Calculated properties

r2SCAN meta-GGA gives triclinic CoSnCl5F in P1, No. 1 (at a pressure of 1 GPa) a cell volume per atom of 21 Å³/atom.
SevenNet-0 (machine-learned potential) gives trigonal PtTe2 in P-3m1, No. 164 (-0.8% (0001) biaxial strain) an E_strained − E_unstrained of 0.705 meV per atom and an average in-plane stress (σxx + σyy)/2 (tensile > 0) of -0.528 GPa.
r2SCAN meta-GGA predicts that trigonal In2AlN2As in P3m1, No. 156 has a computed band gap Eg of 0.0 eV.
DFT (PBEsol) predicts that NaAsCO in R-3 has a Debye characteristic temperature from elastic data of 217.8 K.
r2SCAN+rVV10 gives TlSnCl3 in R-3 a directionally averaged hole effective mass (harmonic mean) of 1.953 m_e, an elastic tensor component C11 of 22.02 GPa, an elastic tensor component C12 of 17.97 GPa, an elastic tensor component C13 of 6.46 GPa and an elastic tensor component C33 of 16.48 GPa.
r2SCAN meta-GGA gives orthorhombic NaK2TlBr4 in Cmmm, No. 65 a mean clamped-ion dielectric constant of 2.976 and a direction-averaged n(0) of 1.725.
optB88-vdW predicts that MgYScPt2 in I-4m2 (+0.5% biaxial strain in the (001) plane) has a N(E) within ~0.2 eV of EF of 0.729 states/eV per atom.
DFT (PBEsol) gives rhombohedral NaMgZnBO3Br2 in R3, No. 146 a bulk modulus B of 34 GPa.
PET-OMat-S (machine-learned potential) predicts that MoNbCN in P21/m (remark: without LO-TO splitting) has a maximum zone-center phonon frequency (no LO-TO splitting) of 686 cm⁻¹.
r2SCAN meta-GGA predicts that trigonal GaAl3SbAs3 in P3m1, No. 156 has a me* of 0.10 m_e.
r2SCAN meta-GGA gives tetragonal SrScIn in P4/nmm, No. 129 a N(E) within ~0.2 eV of EF of 0.337 states/eV per atom.
r2SCAN meta-GGA gives orthorhombic SiSnGe2O8 in Imm2, No. 44 a computed lowest direct band-gap energy E_dir of 2.683 eV.
HSE06 hybrid DFT predicts that hexagonal TiIrGe in P-6m2, No. 187 (-0.75% [0001] uniaxial strain) has a cell volume per atom of 15 Å³/atom.
GFN1-xTB (tight binding) predicts that rhombohedral Pb6CdSTe6 in R3m, No. 160 has a cell volume per atom of 29 Å³/atom.
rVV10 predicts that Sn3Zn3Te5Se in Cm has a computed band gap Eg of 0.1 eV.
rSCAN predicts that AlB2-type TiB2 in P6/mmm, No. 191 has a N(E) within ~0.4 eV of EF of 0.135 states/eV per atom.
DFT-LDA predicts that cubic TiTaNbAl in F-43m, No. 216 has an elastic tensor component C44 of 66.36 GPa, a polycrystalline Poisson's ratio ν (Hill average) of 0.371, a polycrystalline longitudinal sound velocity of 5.125 km/s, a polycrystalline shear wave velocity of 2.318 km/s and a Debye characteristic temperature from elastic data of 307.0 K.
PET-MAD-S 1.6 (machine-learned potential) gives cubic W6SiAs in Pm-3, No. 200 a bulk modulus B of 242 GPa.
HSE06 hybrid DFT predicts that chalcopyrite MgSiP2 in I-42d (at 1 GPa) has a computed band gap Eg of 2.0 eV. Measurements on MgSiP2 (chalcopyrite, I-42d) at ambient pressure find a band gap of 2.03 eV (298 K, pseudodirect, E perpendicular to c, photoconductivity).
rVV10 predicts that monoclinic La2YF3Br6 in C2/m, No. 12 has a cell volume per atom of 30 Å³/atom.
PET-OMAD-S (machine-learned potential) gives Ti2SiGe in P2/m a shear modulus (VRH average) of 39.15 GPa, a Hill-averaged Young's modulus of 106.4 GPa, a polycrystalline Poisson's ratio ν (Hill average) of 0.359, a polycrystalline longitudinal sound velocity of 5.684 km/s, a polycrystalline shear wave velocity of 2.665 km/s and a Debye characteristic temperature from elastic data of 363.8 K.
DFT-LDA predicts that SnGe3Si6 in R3m (+1.2% biaxial strain in the (0001) plane) has a cell volume per atom of 22 Å³/atom.
PET-OMat-S (machine-learned potential) gives trigonal BaCa2S3 in P-3m1, No. 164 a shear modulus (VRH average) of 31.78 GPa, a Hill-averaged Young's modulus of 78.80 GPa, an elastic tensor component C11 of 87.78 GPa, an elastic tensor component C12 of 28.68 GPa, an elastic tensor component C13 of 32.97 GPa and an elastic tensor component C33 of 89.65 GPa.
HSE06 hybrid DFT gives orthorhombic La2GaSi3 in Pmm2, No. 25 a computed band gap Eg of 0.0 eV.